Calculated properties

- Ba$_{4}$AgAuO$_{6}$ (space group #63), V$_{O}$ defect, 8f (0, 0.27, 0.61), growth conditions giving the lowest defect formation energy: r2SCAN with HSE06 band edges (remark: further charges may be stable) ΔH$_{f}$ (E$_{F}$ = E$_{VBM}$ + E$_{g}$/2) 1.11 eV
- germanium, Si$_{Ge}$–In$_{Ge}$: r2SCAN lowest energy found relative to the nearest-neighbour configuration for defects 4.01 Å apart in charge state -1 -0.04 eV, lowest energy found relative to the nearest-neighbour configuration for defects 4.71 Å apart in charge state -1 -0.02 eV, lowest energy found relative to the nearest-neighbour configuration for defects 5.68 Å apart in charge state -1 -0.02 eV
- Ag2MgSnSe4 (space group I-42m), (001) surface, ending in half a plane of Ag over 2 Se, from the bulk band edges: r2SCAN+rVV10 ionization energy 5.2 eV
- zinc-blende ZnS, Cl$_{i}$ diffusion, -1 charge state: HSE06 3D migration energy barrier E$_{m}$ 0.41 eV